We ran r2SCAN on NaSc(SO₄)₂ (C2/m, no. 12) and found that its first-neighbor distance r(S–O) is 1.44 Å, its first-neighbor distance r(Sc–O) is 2.05 Å and its first-neighbor distance r(Na–O) is 2.37 Å.
When CaMg30NiO32 (P4/mmm) is calculated with r²SCAN+U, the Ni 3d electron count per atom (filled states) is 8.2, the centroid of the occupied Ni 3d PDOS (E_VBM = 0) is -2.47 eV, the O 2p electron count per atom (filled states) is 5.5 and the centroid of the occupied O 2p PDOS (E_VBM = 0) is -2.24 eV.
When Ni₂Rh₄Pt₃ (C2/m, no. 12) is calculated with r2SCAN, the average net Bader charge per Ni atom is 0.37 e, the average net Bader charge per Rh atom is 0.08 e and the average net Bader charge per Pt atom is -0.35 e.
We ran r2SCAN on Ca2Pd6SiB (R-3m) and found that its spectral reflectance R(λ) at 450 nm is 50 %, its spectral reflectance R(λ) at 550 nm is 57 %, its spectral reflectance R(λ) at 633 nm is 50 % and its spectral reflectance R(λ) at 650 nm is 48 %.
When KTlUCl6 (P-31c) is calculated with r²SCAN+U, the magnetic moment is 0.22 μB per atom.
We ran r2SCAN on Ba₄IrAu (I4/mcm, no. 140) and found that its mean ε2 over 800–2500 nm (interband only, no Drude term) is 28.
We ran r2SCAN on GaGe₂Si (I-42d, no. 122) and found that its first-neighbor distance r(Ge–Si) is 2.40 Å and its first-neighbor distance r(Ga–Ge) is 2.47 Å.
When AuSiAs (C2, no. 5) is calculated with r2SCAN, the Au 5d electron count per atom (filled states) is 9.5, the centroid of the occupied Au 5d PDOS (E_VBM = 0) is -5.01 eV, the Si 3p electron count per atom (filled states) is 2.8, the centroid of the occupied Si 3p PDOS (E_VBM = 0) is -3.55 eV, the As 4s electron count per atom (filled states) is 1.7 and the centroid of the occupied As 4s PDOS (E_VBM = 0) is -11.23 eV.
When Y₄Sb₂PSe (P2/m, no. 10) is calculated with r²SCAN+rVV10, the density of states at the Fermi level is 0.23 per eV per atom.
When Rb₂TlNpBr₆ (P2₁/c, no. 14) is calculated with r²SCAN+U, the Np magnetic moment is 3.77 Bohr magnetons.
When C14H15N5S2 (P-1) is calculated with r²SCAN + SOC, the band gap E_g including spin-orbit coupling (r2SCAN) is 2.12 eV.
When La3OsO7 (Cmcm) is calculated with r2SCAN, the magnetic moment is 0.00 μB per atom.
We ran r2SCAN on SrMg₄Ag (Pmma, no. 51) and found that its first-neighbor distance r(Mg–Ag) is 2.71 Å and its first-neighbor distance r(Sr–Ag) is 3.21 Å.
When LiCoP3O9 (P212121) is calculated with HSE06, the calculated band gap E_g is 4.90 eV.
We ran r²SCAN+U on Sr₂LaCoMnO₇ (Cm, no. 8) and found that its modulus of rigidity (G) is 79.8 GPa, its Young's modulus (Y) is 203 GPa, its Poisson's ratio ν is 0.28, its ρ_calc is 6.06 g/cc, its inverse volume compressibility is 151 GPa and its universal anisotropy index A^U is 0.13.
We ran r²SCAN+U on Na₂CuNiF₇ (Imma, no. 74) and found that its E_above_hull is 0.0 meV atom⁻¹ and its ρ_calc is 3.78 g/cc.